Simulation summary

Q: What does PBEsol on rescaled r²SCAN geometries (VASP) give for Li interstitial at the (111) ISF in AlSb [F4̄3m, cubic] (charge state +1, relative to its most stable bulk site on the lower-energy side of the polar fault) (remark: not checked against measurements; uncertain by about 0.005 eV from the potential step across the fault)?
A: The E_site (1.7 Å from the fault midplane toward the cation face, neighbors: 3 Al + 3 Sb) is -0.048 eV.

Q: What does HSE06 on r²SCAN geometries (VASP) give for C replacing P at the coherent twin interface with (111) twin plane in BP [F4̄3m, cubic] (rotation-type twin, net charge -1, vs. the equivalent bulk site on whichever side of the polar fault is lower in energy) (remark: not checked against measurements; uncertain by about 0.005 eV from the potential step across the fault)?
A: The segregation energy in a hexagonally stacked layer 1.0 Å from the fault centre towards the cation face is 0.072 eV, the site energy E_site in cubic (ABC) stacking at a distance of 1.6 Å from the central plane of the fault in the anion-face direction is 0.042 eV and the E_seg (cubic stacking, 3.6 Å from the fault midplane toward the cation face) is 0.006 eV.

Q: What does r²SCAN (VASP) give for O_Si at the (0001) double Shockley stacking fault (2SSF) of type (6,2) in SiC [P6₃mc, hexagonal] (4H polytype, Zhdanov notation read toward the Si face, charge state 0, relative to the same defect at the bulk h site) (remark: not checked against measurements)?
A: The site energy E_site in cubic (ABC) stacking at a distance of 0.9 Å from the central plane of the fault in the anion-face direction is 0.002 eV, the E_seg (cubic stacking, 1.6 Å from the fault midplane toward the cation face) is 0.001 eV, the site energy E_site in cubic (ABC) stacking at a distance of 3.5 Å from the central plane of the fault in the anion-face direction is 0.010 eV, the E_seg (cubic stacking, 4.1 Å from the fault midplane toward the cation face) is 0.002 eV and the E_seg (cubic stacking, 14.2 Å from the fault midplane toward the cation face) is 0.024 eV.

Q: What does RPBE on rescaled r²SCAN geometries (VASP) give for Al on Sc's site at the antiphase boundary on (111) in Al3Sc [Pm-3m] (with a shift of 1/2[1-10], relative to its site in the bulk) (remark: not checked against measurements; the reference site may not be converged)?
A: The site energy at 1.2 Å from the fault center with 11 Al and 1 Sc neighbors is -0.650 eV and the relative energy of the site adjacent to 12 aluminum atoms at a distance of 3.5 Å from the middle of the fault is -0.143 eV.